Computed values

| compound | symmetry | theory | calculated E_gap [eV] |
|---|---|---|---|
| MgCdO2 | R-3m, #166 | revM06 | 4.93 |